Computed values

| Formula | Space group | Theory | Bulk modulus [GPa] |
|---|---|---|---|
| Sc2S2BrI | No. 25 | HSE06+D3(BJ) | 31 |
| Ru2AgGa4 | No. 139 | HSE06 | 152 |
| InGaAlBAsN3 | No. 1 | PBEsol | 152 |
| NbAuIn2 | No. 123 | MACE-MPA-0 (machine-learned potential) | 113 |
| P2Se3 (diphosphorus triselenide) | No. 11 | PET-OMAD-S (machine-learned potential) | 19 |
| InGa2AlSb4 | Pmm2 | PET-MAD-S 1.6 (machine-learned potential) | 47 |
| WRuCoPt | No. 47 | PBEsol | 314 |
| ZrGaAl2 | No. 139 | LDA | 114 |
| SnSi2Ge3 | Imm2 | PBEsol | 70 |
| Au7Sn | No. 225 | PET-MAD-S 1.6 (machine-learned potential) | 113 |
| Ag2InGaO4 | No. 187 | PBEsol | 136 |
| CuIn3As2S2 | P-4m2 | PBEsol | 64 |
| BaBS3 | No. 1 | r²SCAN | 27 |
| TlSiP | R3m | PBEsol | 63 |
| SrBe2P2 | No. 139 | PBEsol | 75 |
| SnGe8C | No. 160 | PET-OMAD-S (machine-learned potential) | 67 |